Q: What does a mean-field microkinetic model on optB88-vdW//rev-vdW-DF2 (worse than guessing on published processes) give for thermal atomic layer deposition of nickel on Ni(111) from bis(cyclopentadienyl)nickel, then O2, then H2 (doses: 10 Pa for 2 s then 100 Pa for 10 s then 100 Pa for 10 s, with 5 s purges) (remark: this model missed its lab check; the model has no sink for the precursor's carbon, so any that stays limits growth; self-limited growth, with solid C favoured)?
A: The net Ni growth per cycle (100 °C) is 2.1 atoms/nm² and the net Ni growth per cycle (200 °C) is 1.0 atoms/nm².

Task: estimate the DFT-r2SCAN result for an additional Au atom in carbon-doped oxide (SiCOH) with one methyl per Si atom (net charge +1, mean of per-cell minimum-energy sites) (remark: the glass is a bond-switching model).
Answer: Bader charge of Au 0.14 e and net spin moment 0.0 μB

Q: What does DD-PBE0 on HSE06 geometries give for a substitutional Mo impurity at the Al site in wurtzite AlN (charge -1, spin 2, about C1 symmetry, nucleus: Mo with 4 N at 2.11 to 2.18 Å, part of the defect and with the most spin) (remark: not checked against measurements)?
A: The quadrupole coupling eQVzz/h of ⁹⁵Mo is -11.7 MHz.

Q: What does r2SCAN with HSE06 band edges give for a substitutional Sr impurity at the Zn site in sphalerite SeZn (μi = μi(pure element) for every species) (remark: not converged with the cell's size; not checked against measurements)?
A: The formation energy with Fermi level in mid gap is -0.99 eV and the most stable charge with Fermi level in mid gap is 0.00 e.

Task: estimate the PBEsol on HSE06 geometries result for a complex of a substitutional Zr impurity at the Hf site and a substitutional Ta impurity at the Hf site in baddeleyite-type HfO2 (charge 0, spin 1/2, about C1 symmetry, nucleus: Hf with 7 O at 2.04 to 2.25 Å, 3.42 Å from the atom with the most spin).
Answer: net spin on the atom (in its Voronoi cell) 0.013 electrons

Task: estimate the r2SCAN + transition-state theory with a kT/h prefactor result for an O-vacancy center near the dielectric/semiconductor interface of HfO2/SiO2/s-Si0.75Ge0.25(001) (strained to Si) (0.7 Å into the amorphous SiO2 from interface 1, the upper (001) face of Si0.75Ge0.25 against SiO2, total charge 0, reaction: Si-Si + HF → Si-F + H-Si) (remark: one path at one site in one model; not checked against measurements).
Answer: log10 of the zero-point-corrected forward rate per second (at 125 °C) 1.1 and log10 of the zero-point-corrected forward rate per second (at 400 °C) 6.1

Q: What does DFT-r2SCAN give for N on S's site next to Nb on W's site in 2H-WS2 (P63/mmc) (2H polytype, at the measured lattice, charge 0, Cs symmetry, atom: the defect's N, with 2 W and 1 Nb as neighbours)?
A: The single-atom (Einstein) wavenumber (stiffest axis, with all other atoms held) is 614 cm-1, the single-atom (Einstein) wavenumber (middle axis, with all other atoms held) is 580 cm-1 and the single-atom (Einstein) wavenumber (softest axis, with all other atoms held) is 570 cm-1.

Task: estimate the PBEsol ΔSCF on r2SCAN+rVV10 geometries result for a Mg atom (in C5H5Mg; bonded to 5 C, and to 2 O of the surface) of the adsorbed product of the step O-H* + MgCp2 → O-Mg(C5H5)* + CpH on bixbyite-phase In2O3(111) after hydroxylation, with 3.4 OH/nm² in bridging positions (at a coverage of 0.56/nm²) (remark: its lab check passed, but had no case like this; its calibration, in a metal, may not carry over; the product may have lower forms).
Answer: core-level Mg 2p3/2 binding energy (from the vacuum level of the adsorbate-free surface, calibrated to one measured line) 54.46 eV

Q: What does RPBE on r2SCAN geometries give for Zr substituting for Ti in amorphous Ti42Si8N50 (sample mean, one value per site) (remark: not checked against measurements; a learned potential made the glass; sites were chosen for an easy hop of the host's atom)?
A: The binding energy to a neighbouring Ti vacancy (positive if they attract) is 0.02 eV and the barrier to hop into a neighbouring Ti vacancy is 0.73 eV.

Q: What does DFT-r2SCAN give for an O atom (bonded to 3 In; 2.92 Å from the defect) at an O vacancy holding one H (charge +1; as H on metal; the missing O was bonded to 4 In; nearest metals In at 2.0 Å, In at 2.2 Å, In at 2.2 Å, In at 2.3 Å and Ga at 3.3 Å) in amorphous mixed oxide of indium, gallium and zinc in the atomic proportions 3:2:1 (remark: such values missed their lab check; a learned potential made the glass; the sign means little, as η is near 1)?
A: The quadrupole coupling C_Q of ¹⁷O is 5.35 MHz and the field-gradient asymmetry η is 0.90.

Task: estimate the ωB97M-V//ωB97X-D3(BJ) result for the gas-phase reaction Rh(Me-amd)(CO)2 + Cl → Rh(CH3NC(CH3)NCH2)(CO)2 + HCl (Me-amd: N,N'-dimethylacetamidinate) (remark: this method missed its lab check on transition metals' reaction enthalpies).
Answer: reaction enthalpy at 298 K -74.3 kJ/mol, Gibbs energy of reaction at 100 °C and 1 bar -80.3 kJ/mol, Gibbs energy of reaction at 200 °C and 1 bar -82.4 kJ/mol, Gibbs energy of reaction at 300 °C and 1 bar -84.6 kJ/mol and Gibbs energy of reaction at 400 °C and 1 bar -86.9 kJ/mol

Task: estimate the DFT-PBEsol result for the band of the Hf-N stretch of N bonded to two C and Hf (mixed with the rock of CH3 bonded to N; symmetric N-C stretch of CH3 bonded to N; one mode per cell) at the reacting site after the step O-H* + HfCp(NMe2)3 → O-Hf(NMe2)3* + CpH on hydroxylated α-cristobalite SiO2(101) (single silanols, 4.9 OH/nm²) (lateral cell size 1.6 nm²) (remark: the product may have lower forms).
Answer: mean length of the stretching bonds 2.020 Å

Q: What does TASK on r2SCAN+rVV10 geometries give for the TiN/o-Hf0.5Zr0.5O2/TiN stack in short circuit ((001)-oriented Pca2_1 film, Ti-terminated (111) electrodes) (8 cation planes thick, ordered alloy, rock-salt TiN strained to fit the film, abrupt single-domain model, polarization counted from cubic fluorite, with Zr in place of all the outermost cations at its top interface, polarized toward the top interface) (remark: the same calculation in HSE06 missed its lab check; electrons in the film probably pin an interface's barrier)?
A: The electron barrier (interface that the polarization points away from) is 1.06 eV, the electron barrier (interface that the polarization points toward) is 0.38 eV, the hole barrier (interface that the polarization points away from) is 4.27 eV and the hole barrier (interface that the polarization points toward) is 4.95 eV.

Task: estimate the r2SCAN+rVV10 result for N2 adsorbed on the clean β-Si3N4(0001) surface (undissociated, 0.67 molecules/nm²) (remark: not checked against measurements; the surface is metastable, as it has a lower form).
Answer: adsorption energy (negative if bound) -0.62 eV

Q: What does r2SCAN+rVV10 give for a single Cu adatom on 1.5% biaxially tensile-strained Ag(111) (remark: this method missed its lab check on metal adatoms)?
A: The adsorption energy from the free atom (negative if bound) is -2.776 eV.

Q: What does DFT-r2SCAN give for an O atom (bonded to 3 Ga and 1 Zn; 3.32 Å from the defect) at an O vacancy (charge +2; the missing O was bonded to 3 Ga; nearest metals Ga at 2.2 Å, Ga at 2.5 Å, Ga at 2.6 Å, Ga at 3.1 Å and Zn at 3.1 Å) in amorphous GaZnO_x (Ga/Zn = 5/1) (remark: not checked against measurements; a learned potential made the glass; without the cell's charged background, about 0.2 eV higher per unit of positive charge; with the core hole its sign may differ)?
A: The initial-state O 1s binding-energy shift (relative to its element's mean in the defect-free film) is 0.21 eV and the initial-state O 1s binding-energy shift (relative to the same atom without the defect) is 0.38 eV.